Calculated properties

SrPb2O2Cl2 (space group C2/m) / rVV10 / effective mass of electrons 0.56 m_e